Simulation summary

compound & space group & theory & modulus of rigidity (Hill average) [GPa] & VRH-averaged elastic modulus E [GPa] & C$_{11}$ [GPa] & C$_{12}$ [GPa] & C$_{13}$ [GPa] & C$_{33}$ [GPa] \\
\hline
WMoS$_2$Se$_2$ & #187 & MACE-MPA-0+D3(BJ) (machine-learned potential) & 38.53 & 95.56 & 237.1 & 51.93 & 13.44 & 56.83 \\